Simulation summary

formula  symmetry  case  method  remark  substitution energy [eV]
stannite Cu2ZnSnSe4  -  carbon dopant on a selenium site, substituted fraction x = 1/16  PBEsol  -  3.79
HfSi2  C2/c  Ga substituting for Hf, 1 in 10  r²SCAN+SOC  doubtful: it includes the strain energy of another functional's geometry  4.34
Hf2TiPd4As4  Pm, monoclinic  silicon dopant on an arsenic site (next to 2 Hf, 4 Pd and 1 Ti), substituted fraction x = 1/16  HSE06  -  0.67
GeSi11  P31m, trigonal  antimony dopant on a silicon site (site 5 of 5), substituted fraction x = 1/66  r²SCAN+SOC  -  1.04